Al(N(CH3)2)2(Me-AMD) adsorbed on the Al/Ni-terminated NiAl(110) surface, Me-amd: N,N'-dimethylacetamidinate; detailed balance with unit sticking on optB88-vdW//rev-vdW-DF2 (remark: the same calculation in rev-vdW-DF2 missed its lab check on binding energies); log10 of the rate constant for desorption in s⁻¹ at 200 °C: -1.3; log10 of the rate constant for desorption in s⁻¹ at 300 °C: 3.1; log10 of the rate constant for desorption in s⁻¹ at 400 °C: 6.1
S diffusion within the Σ5 symmetric tilt grain boundary with (310) boundary plane and [001] tilt axis in fcc Cu; RPBE (remark: the same calculation in r2SCAN missed its lab check); relative energy of substitutional S, referenced to the most stable S state there: 0.00 eV; ΔE(S_Cu–V_Cu) vs. the lowest-energy S configuration there: 0.35 eV; energy of interstitial or interstitialcy S above the most favourable S configuration there: 0.27 eV
aqueous cleavage of the Si-O bond of Si(OH)3-OAs(OH)2 (a cluster model of arsenic-doped oxide) by water (helped by H3PO4), plus 3 explicit H2O, etchant conc. 1 M, proceeding associatively; r2SCAN-D4/SMD//B3LYP-D4 (remark: this method missed its lab check); Gibbs free energy barrier at 25 °C (largest rise from the reactants or any preceding minimum): 62.3 kJ/mol; per-bond log10 TST rate (rate in s⁻¹) for 1 M etchant at T = 25 °C: 1.9
amorphous HfO2 on amorphous SiO2, Si atom (bonded to 3 O at 1.71 to 1.87 Å; 1.6 Å from the defect's centre; 2.1 Å into the amorphous SiO2 from the interface) at an O vacancy (charge -2; 3.1 Å into the amorphous SiO2 from the interface) in a stack; PBEsol ΔSCF on HSE06 geometries (remark: atoms' shifts narrowly missed their lab check; one small model of the interface; the frozen core made Si's shifts 12% too large in test molecules); ΔBE(Si 2p) vs. the interior mean of defect-free amorphous SiO2: -2.71 eV; initial-state component of the Si 2p binding-energy shift, referenced to the average peak position inside the pristine a-SiO2: -1.93 eV; Si 2p CLS, screening part (ref. mean line inside defect-free a-SiO2): -0.78 eV
InAs (F-43m) with Sn on 3.7% of the In sites (6.6×10²⁰ cm⁻³), periodic array of neutral dopants, at the undoped r2SCAN+rVV10 lattice, no spin-orbit coupling; DFT (r2SCAN) (remark: not checked against measurements; the band is ill-defined at some k-points); Fermi-surface band velocity as a fraction of the undoped band's, corrected for folding by the dopant superlattice: 1; spectral weight retained by the unfolded band at EF: 89 %; relative Sn weight in the band's Fermi-surface states: 4.4 %; pre-doping band weight on the replaced atom at EF: 2.5 %
Al(CH3)ClF_ads → Al(CH3)F_ads + Cl_ads on aluminum-terminated RuAl(100); harmonic transition-state theory on RPBE//rev-vdW-DF2; log10 of the forward rate coefficient in s⁻¹ at 200 °C: 7.7; log10 of the forward rate coefficient in s⁻¹ at 300 °C: 8.7; log10 of the forward rate coefficient in s⁻¹ at 400 °C: 9.3; common logarithm of the rate constant of the back reaction in s⁻¹ per site, at 300 °C and unit coverages: 11.2; common logarithm of the reaction probability per molecule striking the surface from the gas at 300 °C: 0.0
Si0.5Ge0.5(100)-(2×1) with Cl-capped dimers (one Cl per dimer atom) and adsorbed H2O2, undissociated, 0.82 molecules/nm²; r2SCAN+rVV10 (remark: one random arrangement of the alloy; at best metastable, as a reacted form is lower in r2SCAN+rVV10); E_def(surface): 0.21 eV; E_def(adsorbate): 0.08 eV; interaction energy between the deformed adsorbate and the deformed surface: -0.69 eV; E_ads,nl (nonlocal dispersion part of the adsorption energy): -0.26 eV; ΔE_ZPE on adsorption: 0.06 eV; highest harmonic wavenumber of the adsorbate: 3566 cm^-1
parallel bilayer of H-MoTe2 with its upper layer shifted 5/12 of the cell's long diagonal from AbA AbA stacking, at -4% biaxial strain, sites lettered from the bottom, anions in capitals, AbA BcB is at 1/3; r2SCAN+rVV10 (remark: not checked against measurements); energy difference ΔE with respect to the AbA BcB stacking order: 8.37 meV per unit cell; vdW gap d_vdW (atomic plane to atomic plane): 3.722 Å; electrostatic potential jump from the vacuum below to the vacuum above: -20.5 mV
EI fragmentation Bi(SiH3)3 + e⁻ → [SiH3]⁺ + Bi(SiH3)2 + 2e⁻ (gas phase); B2GP-PLYP-D3(BJ)//ωB97X-D3(BJ) (remark: not checked against measurements); minimum energy thermochemically required for the reaction at 0 K: 10.33 eV
slab model of the tetragonal Hf0.5Zr0.5O2 (112) surface (P42/nmc, free-standing, 8 cation layers), indexing cell 3.6 × 3.6 × 5.2 Å, alternate-plane Hf/Zr order, adsorbate per face: 1 O as peroxide per 37 Å²; one-shot HSE06 on r2SCAN+rVV10 orbitals and geometries (remark: not checked against measurements; rough, as the bare film leaves this phase); energy to add oxygen from O2 to the adsorbate-free film as peroxide, per added atom (negative if downhill): 0.090 eV
amorphous multicomponent oxide with In, Ga and Zn cations in a mole ratio of 1:4:1, Ga atom (neighbours O at 1.86, 1.91, 1.92 and 2.13 Å; H at 1.83 Å; nearest metal Ga at 3.00 Å; 1.83 Å from the defect) with the most spin in its sphere at an O vacancy holding two H (charge +1; as H2; the missing O was bonded to 1 In and 2 Ga; nearest metals Ga at 2.1 Å, In at 2.5 Å, Ga at 2.6 Å, Ga at 2.9 Å and Ga at 3.4 Å); DFT (r2SCAN) (remark: not checked against measurements; a learned potential made the glass; this method's Ga and In couplings were 30 to 70% too small in two measured radicals; the isotropic part lacks core polarization; this form is never the stable one in HSE06); A_iso(⁶⁹Ga): 1443 MHz; ⁶⁹Ga hyperfine tensor eigenvalue closest to zero: 1381 MHz; intermediate-magnitude principal component of the gallium-69 hyperfine interaction: 1383 MHz; ⁶⁹Ga HFC tensor principal value of greatest magnitude: 1566 MHz
AlEt3 adsorbed on bare Mo(110), undissociated, 0.89 molecules/nm²; vdW-DF2 (remark: the same calculation in r2SCAN+rVV10 missed its lab check; counts from the monomer, though the vapour can be largely dimers; at best metastable, as a reacted form is lower in r2SCAN+rVV10); E_ads (negative for stable adsorption): -1.12 eV
polar o-phase (Pca21) HfO2 (111) film with 5 layers of metal ions and vacuum on both sides, slab at -1.5% equibiaxial strain, polar axis along [001], coverage of 1 OH⁻ (positive face) and 1 H⁺ (negative face) per 44 Å²; r2SCAN+rVV10 (remark: not checked against measurements); γ_surf (mean of both faces, relative to the equally strained crystal and free H2O at 0 K): 1.2 J/m²; energy relative to the bulk monoclinic (P21/c) phase without strain and free H2O at 0 K: 389.3 meV per cation; energy of the corresponding bulk at the same strain with respect to unstrained monoclinic (P21/c) bulk: 65.5 meV per cation; H2O uptake energy of the bare film, normalised to the number of charge pairs placed on its faces (negative if favourable): -2.822 eV
a-InZnO (In:Zn = 1:3), In atom (with a share of the trapped electrons; neighbours O at 2.16, 2.20, 2.27, 2.36 and 2.44 Å; nearest metal Zn at 3.07 Å; 1.9 Å from the defect) at an O vacancy (charge 0; the missing O was bonded to 2 In and 1 Zn; nearest metals Zn at 1.6 Å, In at 1.9 Å, In at 2.3 Å, Zn at 2.7 Å and Zn at 3.1 Å); LAK ΔSCF on r2SCAN geometries (remark: not checked against measurements; a learned potential made the glass; it may ionize in a larger cell); indium 3d core-level binding energy minus its mean value in the film without defects: -0.44 eV
C (carbon) (Fd-3m, #227), substitutional vanadium, 1 × 10^20 defects per cm^3, each with charge -1 and 2 unpaired electrons, no phonon scattering by free carriers; r2SCAN + T-matrix and Boltzmann transport (remark: this method missed its lab check on dopants that give free carriers; leaves out scattering by the defect's spin or reorientation); phonon thermal conductivity kph at 300 K for a Casimir length of 20 nm: 60.8 W/(m K); phonon thermal conductivity kph at 300 K for a Casimir length of 100 nm: 158 W/(m K); phonon thermal conductivity kph at 300 K for a Casimir length of 1000 nm: 291 W/(m K)
wurtzite Zn0.67Mg0.33O doped with 16.7% Be on the cation sites, zero stress, single Zn24Mg16Be8O48 SQS, lowest-energy unconstrained switching path found, 48 f.u. reversed; HSE06 on r2SCAN+rVV10 geometries (remark: not checked against measurements); energy barrier to polarisation reversal, ΔEb: 37.3 meV per formula unit
gas-phase dissociation AlPhCl⁺ → AlPh⁺ + Cl; ωB97M-V//ωB97X-D3(BJ) (remark: not checked against measurements); dissociation energy D_0: 4.38 eV
alpha-AlF3 (R-3c), interstitial Mg; hybrid DFT (HSE06) (remark: a further charge may be stable; a lower state may be missing; this method missed its lab check); maximum stable charge state: 2 e
an isolated pair of neutral Sr and Nb atoms, lowest electronic state found, classical scattering by the repulsive part of the potential, Nb striking Sr at rest, by laboratory energy; scalar-relativistic r2SCAN (remark: not checked against measurements); nuclear stopping cross-section Sn(E) at E = 206 eV: 505 eV Å²; nuclear stopping cross-section Sn(E) at E = 618 eV: 956 eV Å²; nuclear stopping cross-section Sn(E) at E = 2060 eV: 1700 eV Å²; nuclear stopping cross-section Sn(E) at E = 6181 eV: 2650 eV Å²
amorphous multicomponent oxide with In, Ga and Zn cations in a mole ratio of 2:3:1, In atom (bonded to 5 O and 1 H; to 6 O without the defect; 2.08 Å from the defect) at an O vacancy holding one H (charge -1; as H on metal; the missing O was bonded to 2 In, 1 Ga and 1 Zn; nearest metals In at 1.5 Å, In at 1.8 Å, In at 2.6 Å, In at 2.8 Å and Ga at 3.4 Å); DFT (r2SCAN) (remark: not checked against measurements; a learned potential made the glass; metals trap two of the electrons, and in HSE06 such forms are almost never as stable as charge +1; without the cell's charged background, about 0.2 eV higher per unit of positive charge; with the core hole its sign may differ); ΔEB(In 1s, initial state) with respect to the pristine-film In average: 0.92 eV; initial-state indium 1s core-electron binding energy minus that of the same atom without the defect: 0.76 eV
amorphous In-Zn oxide (In:Zn = 1:1), H atom (neighbours Zn at 1.65 Å (which has 4 O), Zn at 1.81 Å (4 O); nearest O at 2.47 and 2.47 Å) at interstitial H (charge -1; as H on metal; nearest metals Zn at 1.7 Å, Zn at 1.8 Å, In at 2.8 Å, Zn at 2.9 Å and Zn at 3.1 Å); LAK on r2SCAN geometries (remark: such values missed their lab check, which had only other elements; a learned potential made the glass; usually not the lowest form at this charge); ²H C_Q: 0.066 MHz; asymmetry ηQ of the quadrupole coupling tensor: 0.09
SiCl2 on Si(100)-(2×1) where every dimer carries one OH on one atom and one H on the other, the OH always on the same side of the row, undissociated, 0.85 molecules/nm²; r2SCAN+rVV10 (remark: not checked against measurements; at best metastable, as a reacted form is lower in r2SCAN+rVV10); E_ads (negative for stable adsorption): -1.21 eV
5-fold site on the ScF3(100) surface, reaction Sc* + 3 F* + CH4(g) → Sc vacancy + ScF2(CH3)(g) + HF(g) at a top Sc atom (originally bonded to 5 F), surface unit cell of 1.62 nm²; ωB97M-V//r2SCAN+rVV10 (remark: r2SCAN+rVV10 missed its lab check on which materials etch; the vacancy's form may be peculiar to r2SCAN+rVV10); overall ΔE per removed atom: 8.02 eV
the gas-phase dissociative electron attachment e⁻ + V(OiPr)2 → V(OiPr) + OiPr⁻; ωB97M-V//ωB97X-D3(BJ) (remark: not checked against measurements); minimum energy thermochemically required for the reaction at 0 K: 3.08 eV